Calculated properties

| compound | symmetry | case | functional | remark | formation energy from the elements [eV atom⁻¹] |
|---|---|---|---|---|---|
| MgSbS2Cl | C2/m | - | PET-OMAD-S (machine-learned potential) | - | -1.02 |
| ordered In0.5Al0.25Ga0.25Se | Cm | - | PET-OMAD-S+D3(BJ) (machine-learned potential) | doubtful: it relaxed to a cell whose proportions differ from the given one's by over 8% | -0.50 |
| Al2 Cu1 Li1 O4 | R-3m | superlattice period 1 + 1 | MACE-MPA-0 (machine-learned potential) | - | -2.41 |
| Au1 Pd2 Sn1 | I-4m2 | - | r²SCAN | - | -0.33 |
| SrMgZnAl2 | Imm2 | - | r²SCAN | - | -0.25 |
| C1 Ga1 Hf1 Mo1 | P-3m1 | - | MS1 | doubtful: it includes the strain energy of another functional's geometry | -0.44 |
| Br6 Cs1 Ge1 Sb1 | P312 | - | r²SCAN | - | -1.07 |
| H6 Li2 O3 S1 | Amm2 | - | RPA@r2SCAN | - | -1.12 |
| Ag2 Cu1 Ru1 | P4mm | - | HSE | - | 0.38 |
| Be3 Cu5 S6 Se2 | P3m1 | - | r²SCAN | - | -0.57 |
| Hf2 N2 Te1 | Immm | - | HSE | - | -1.63 |
| Ni7Zn | Fm-3m | - | MACE-MPA-0 (machine-learned potential) | - | -0.05 |
| W2IrCu | I4/mmm | - | r²SCAN | - | 0.16 |
| Cd6 S1 Se1 Te4 | C2 | - | DFT-LDA | doubtful: this method may have relaxed the cell to another structure than the given one | -0.32 |
| Cu3 K1 O2 | P2 | - | r2SCAN+rVV10 | - | -0.71 |
| YPdRhGe2 | I-4m2 | - | HSE | - | -0.98 |